Computed values

H_i near the a-Al2O3/bixbyite In2O3(001) interface, distance to interface 1 = 2.1 Å, in a-Al2O3, CN(O) = 1 at q = +1, CN(Al) = 1 at q = -1
functional: HSE06
remark: one site in one model; shallow levels aren't counted
energetically favoured charge state throughout the energy gap of In2O3 in the bixbyite structure: 1 e